Task: estimate the rVV10 result for PbSi3C2Ge2 (P3m1).
Answer: computed band gap 0.0 eV

Q: What does r2SCAN give for a two-dimensional (2D) nanosheet of ordered Sb2Se2.5S0.5 (uniaxial strain of +1.6% in the sheet plane, transverse to the shortest primitive vector)?
A: The ionization energy is 5.8 eV.